LaYCu2O2Se2 [P4mm]
functional: r2SCAN
mean atoms-in-molecules (AIM) basin volume for La: 18.9 Å^3
mean atoms-in-molecules (AIM) basin volume for Y: 13.9 Å^3
mean atoms-in-molecules (AIM) basin volume for Cu: 13.5 Å^3
mean atoms-in-molecules (AIM) basin volume for O: 12.9 Å^3
mean atoms-in-molecules (AIM) basin volume for Se: 26.2 Å^3

K2InCl5·H2O [Pnma]
functional: r2SCAN
mean atoms-in-molecules (AIM) basin volume for K: 22.7 Å^3
mean atoms-in-molecules (AIM) basin volume for In: 13.0 Å^3
mean atoms-in-molecules (AIM) basin volume for O: 17.9 Å^3
mean atoms-in-molecules (AIM) basin volume for H: 2.0 Å^3
mean atoms-in-molecules (AIM) basin volume for Cl: 34.3 Å^3

C17H13NO4Ti [#4]
functional: r2SCAN+rVV10
mean atoms-in-molecules (AIM) basin volume for N: 12.6 Å^3
mean atoms-in-molecules (AIM) basin volume for H: 6.2 Å^3
mean atoms-in-molecules (AIM) basin volume for Ti: 8.2 Å^3
mean atoms-in-molecules (AIM) basin volume for C: 10.0 Å^3
mean atoms-in-molecules (AIM) basin volume for O: 16.1 Å^3

B2Fe8YZr [#191]
functional: r2SCAN
mean atoms-in-molecules (AIM) basin volume for Y: 14.2 Å^3
mean atoms-in-molecules (AIM) basin volume for Zr: 14.2 Å^3
mean atoms-in-molecules (AIM) basin volume for Fe: 13.2 Å^3
mean atoms-in-molecules (AIM) basin volume for B: 9.4 Å^3